At the DFT-HSE06 level, N on O's site in InGaZnO4 (P2/m) (Ga and Zn ordered in rows, charge 0, spin 1/2, on the O site with 2 Ga and 2 Zn at a mean 2.03 Å, about Cs symmetry, nucleus: Zn with 4 O at 1.95 to 1.99 Å, 2.5 Å from the atom with the most spin) shows a quadrupole coupling eQVzz/h of ⁶⁷Zn of -6.05 MHz, a field-gradient asymmetry η of 0.83, a net spin on the atom (in its Voronoi cell) of 0.018 electrons, a net s spin on the atom (in its PAW sphere) of -0.004 electrons, a net p spin on the atom (in its PAW sphere) of -0.002 electrons and a net d spin on the atom (in its PAW sphere) of 0.017 electrons.
At the transition-state theory on r2SCAN+rVV10 level, one Ne atom in amorphous SiO2 with one OH group to six Si (modelled as Si36O75H6) (at one cell's bottleneck, in a ring of 7 Si and 7 O atoms, centred 2.1 Å from the nearest atom of the undisturbed glass, closest contact Ne to O 2.34 Å) (remark: not checked against measurements; the glass is a bond-switching model; uncertain by an order of magnitude or more; a real film may be far more permeable) shows a log10 of the permeability in mol/(m s Pa) (that cell's, dilute gas, 25 °C) of -21.0, a log10 of the permeability in mol/(m s Pa) (that cell's, dilute gas, 200 °C) of -18.2 and a log10 of the permeability in mol/(m s Pa) (that cell's, dilute gas, 400 °C) of -16.8.
According to r2SCAN+rVV10, an Os(0001) substrate with a pseudomorphic Ta coating has a lower principal misfit strain (positive if stretched) (against its own bcc (110)) of -17.1 %, a higher principal misfit strain (positive if stretched) (against its own bcc (110)) of 1.5 % and a biaxial misfit strain (positive if stretched) (against fcc (111) at the same volume per atom) of -7.0 %.
According to DFT-HSE06, W_Ga-H complex near the a-HfO2/a-InGa3Zn2O8 interface (1.5 Å into the amorphous InGa3Zn2O8 from interface 1) (remark: one site in one model; one charge is only metastable; the glass itself may hold the carrier; includes a wider rearrangement of the stack; this method missed its lab check) has a transition level above valence band of amorphous InGa3Zn2O8 (+4/+3) of 3.33 eV, a transition level above valence band of amorphous InGa3Zn2O8 (+3/+1) of 3.68 eV and a transition level above valence band of amorphous InGa3Zn2O8 (+2/+1) of 3.39 eV.
At the transition-state theory on rev-vdW-DF2//r2SCAN+rVV10 level, tetraisopropoxohafnium adsorbed on a-Ta2O5 slab with 4.7 surface OH per nm² (1.27 nm² cell, gas at 10 Pa) (remark: not checked against measurements; one patch of a glass that a learned potential made; the adsorbed molecule has a nearly broken bond; the slab has a lower form) shows a log10 of the equilibrium fractional coverage by the intact molecule, ignoring reactions (250 °C) of -0.1.
According to scalar-relativistic r2SCAN, a pair of neutral Ba and Ta atoms in vacuum (lowest electronic state found, spin-unrestricted) has an expectation value of S² (0.4 Å apart) of 0.75, an expectation value of S² (0.45 Å apart) of 0.75, an expectation value of S² (0.5 Å apart) of 0.75, an expectation value of S² (0.6 Å apart) of 0.75, an expectation value of S² (0.7 Å apart) of 3.78 and an expectation value of S² (0.8 Å apart) of 0.76.
At the DD-PBE0 on HSE06 geometries level, O_i in gallium nitride (GaN) (charge -1, spin 1/2, about Cs symmetry, nucleus: Ga with 4 N at 1.83 to 1.97 Å, 1.83 Å from the atom with the most spin) (remark: this charge is never the stable one; the sign means little, as η is near 1) shows a quadrupole coupling eQVzz/h of ⁶⁹Ga of -23.3 MHz.
According to LAK on r2SCAN geometries, an In atom (bonded to 6 O at 2.08 to 2.63 Å) in amorphous mixed oxide of indium, gallium and zinc in the atomic proportions 2:1:2 (defect-free, quenched sample 2) (remark: such values missed their lab check, which had only other elements; a learned potential made the glass) has a quadrupole coupling C_Q of ¹¹⁵In of -129 MHz.
At the r2SCAN-D4//ωB97X-D3(BJ) level, gaseous Hf(MeCp)(NMe2) (name: (dimethylamido)(methylcyclopentadienyl)hafnium) (remark: not checked against measurements; a ground state's spin is unsure) shows a vertical ionization energy of 6.05 eV, an adiabatic ionization energy (the cation is rearranged) of 5.25 eV, a vertical electron affinity of 0.31 eV and an adiabatic electron affinity of 0.37 eV.
At the r2SCAN+rVV10 level, the reaction HfCp(NMe2)3 → Hf(C5H5)(NMe2)2* + NMe2* (opening one of the surface's Si-N bonds; HfCp(NMe2)3 = (cyclopentadienyl)tris(dimethylamido)hafnium) on amorphous Si3N4 surface with 4.3 F atoms and 4.3 NH groups per nm² (1.16 nm² cell) (remark: this method missed its lab check on barriers; a higher saddle may lie on the way; crowded by its periodic images; its edge-sharing tetrahedra may be unusually reactive; one patch of a glass that a learned potential made; the adsorbed molecule has a nearly broken bond; the saddle covers only part of the step; the slab has a lower form) shows an activation barrier (from the adsorbed state) of 0.35 eV.
According to transition-state theory on r2SCAN+rVV10, the reaction W(CO)6 → W(CO)5* + CO on amorphous Al2O3 with 7.2 OH per nm² (1.11 nm² cell, gas at 10 Pa) (remark: this method missed its lab check on sticking probabilities; includes a surface proton's move; one patch of a glass that a learned potential made; other bonds change too; the slab has a lower form) has a Arrhenius activation energy of the reaction from the adsorbed state (250 °C) of 1.33 eV, a log10 of the prefactor of the reaction from the adsorbed state in s⁻¹ (250 °C) of 12.9 and a log10 of the rate constant of the reaction from the adsorbed state in s⁻¹ (250 °C) of 0.1.
At the r2SCAN+rVV10//rev-vdW-DF2 level, the conversion of surface-bound Me-amd and CH3OH into surface-bound HMe-amd and CH3O on nickel (111) (HMe-amd: N,N'-dimethylacetamidine, Me-amd: N,N'-dimethylacetamidinate) (remark: the same calculation in rev-vdW-DF2 missed its lab check) shows an activation barrier from the separately adsorbed reactants of 0.36 eV.
According to ωB97M-V/SMD//B3LYP-D4 with no outer waters, the aqueous conversion of [RuF(OH)2(H2O)3]⁺ (octahedral, triplet) to [RuOF(H2O)4]⁺ (octahedral, triplet) (balanced by liquid water) (remark: not checked against measurements) has a standard Gibbs energy change at 25 °C of -4.0 kJ/mol.
At the r2SCAN on r2SCAN+rVV10 geometries level, a surface W atom (bonded to 10 W, and to C and S of the adsorbate; level with the adsorbate-free surface's top heavy atom) beside reacted PhSH (split into C6H5S (on W) and H (on W)) on adsorbate-free W(110) (coverage 0.88 per nm²) (remark: other products may be lower) shows a Bader charge of W (ground state) of 0.38 e and a Bader charge of W (with the core hole, counting its charge) of -0.20 e.
According to optB88-vdW//rev-vdW-DF2, Mo(NH3)F3 adsorbed on Mo/N-terminated β-Mo2N(001) (remark: the same calculation in rev-vdW-DF2 missed its lab check) has a formation energy (against Mo(s), HF(g), NH3(g) and H2(g)) of -4.81 eV.
According to PBEsol ΔSCF on r2SCAN+rVV10 geometries, a Cl atom (in Cl3Hf; bonded to Hf; one of 3 alike) of the adsorbed product of the step O-H* + HfCl4 → O-HfCl3* + HCl on α-cristobalite SiO2(101) with 2.4 OSiMe3 and 2.4 OH per nm² (coverage 0.61 per nm²) (remark: not checked against measurements; one of several forms of this termination; the product may have lower forms) has a core-level Cl 2p3/2 binding-energy shift (relative to Cl bonded to Hf in gaseous HfCl4) of -1.65 eV.